Calculations on copper nickel fluoride (CuNiF8) [Imm2] with r²SCAN yield a total magnetic moment per atom of 0.00 μB/atom.

With r2SCAN+U, we obtain for iron gallium oxide (Fe21Ga7O40) [P1] a total magnetic moment per atom of 0.90 μB/atom.

With r²SCAN, we obtain for CaSO4 [I-4] a total magnetic moment per atom of 0.00 μB/atom.

With r²SCAN, we obtain for lithium iron cobalt arsenide (Li4Fe3CoAs4) [P-42m] a total magnetic moment per atom of 0.08 μB/atom.

With r2SCAN+U, we obtain for mercury nickel oxide (HgNi3O4) [P-3m1] a total magnetic moment per atom of 0.00 μB/atom.

Calculations on titanium telluride (TiTe3) [P21/m] with r2SCAN+rVV10 yield a total magnetic moment per atom of 0.00 μB/atom.

With r2SCAN+rVV10, we obtain for Bi4O5S [Pbcn] a total magnetic moment per atom of 0.00 μB/atom.

Calculations on radium telluride (RaTe3) [P42/ncm] with r2SCAN+rVV10 yield a total magnetic moment per atom of 0.00 μB/atom.

Calculations on WRuIr2Pt [Cm] with r²SCAN yield a total magnetic moment per atom of 0.00 μB/atom.

Calculations on scandium tungsten germanide (ScW2Ge) [I41/amd] with r²SCAN yield a total magnetic moment per atom of 0.00 μB/atom.

Calculations on hexagonal diamond Sn [P63/mmc] with r²SCAN yield a total magnetic moment per atom of 0.00 μB/atom.

Calculations on barium zinc antimonide (Ba2ZnSb2) [Ibam] with r2SCAN+rVV10 yield a total magnetic moment per atom of 0.00 μB/atom.

With r²SCAN, we obtain for yttrium gold oxide (YAu3O3) [P63/mmc] a total magnetic moment per atom of 0.00 μB/atom.

With r2SCAN+U, we obtain for Ni2MoO5 [Cc] a total magnetic moment per atom of 0.00 μB/atom.

Calculations on lanthanum yttrium oxide (La3YO6) [R-3] with r²SCAN yield a total magnetic moment per atom of 0.00 μB/atom.

With r2SCAN+U, we obtain for SrBiCdFeO6 [P21] a total magnetic moment per atom of 0.00 μB/atom.

Calculations on Mo3Os2SiC [Fd-3m] with GGA-PBEsol yield a total magnetic moment per atom of 0.00 μB/atom.

With r²SCAN, we obtain for Li2Ru2Ge2B [Cmcm] a total magnetic moment per atom of 0.00 μB/atom.

With r²SCAN, we obtain for titanium rhenium oxide (Ti2ReO6) [P21/c] a total magnetic moment per atom of 0.00 μB/atom.

Calculations on niobium manganese carbide (NbMn2C2) [R-3m] with r²SCAN yield a total magnetic moment per atom of 0.96 μB/atom.

With HSE, we obtain for Bi2CuGaO6 [R3] a total magnetic moment per atom of 0.00 μB/atom.

With r²SCAN, we obtain for B2 CoAl [Pm-3m] a total magnetic moment per atom of 0.00 μB/atom.

With r2SCAN+rVV10, we obtain for SrV3NSe4 [C2/m] (remark: the magnetic order is undecided) a total magnetic moment per atom of 0.44 μB/atom.

Calculations on hafnium copper silicide (Hf2CuSi3) [Amm2] with r²SCAN yield a total magnetic moment per atom of 0.00 μB/atom.

With r²SCAN, we obtain for Co6RhPt intermetallic [Pmma] a total magnetic moment per atom of 1.55 μB/atom.

With r²SCAN, we obtain for magnesium manganese tungsten nitride (Mg2MnWN4) [Pmn21] a total magnetic moment per atom of 0.00 μB/atom.

Calculations on BaPt5In2 intermetallic [I4/mmm] with r²SCAN yield a total magnetic moment per atom of 0.00 μB/atom.

With r2SCAN+rVV10, we obtain for chromium tin phosphide (CrSn3P4) [P-1] (remark: the magnetic order is undecided) a total magnetic moment per atom of 0.00 μB/atom.

Calculations on Nb2V4InSn [Pmmn] with r²SCAN yield a total magnetic moment per atom of 0.00 μB/atom.

Calculations on lanthanum cobalt indium oxide (LaCoInO5) [R3] with r2SCAN+U (remark: the magnetic order is undecided) yield a total magnetic moment per atom of 0.06 μB/atom.

With r²SCAN, we obtain for zirconium carbide (Zr3C) [R3m] a total magnetic moment per atom of 0.00 μB/atom.

With r2SCAN+rVV10, we obtain for rubidium lithium silver chloride (RbLiAg2Cl4) [I222] a total magnetic moment per atom of 0.00 μB/atom.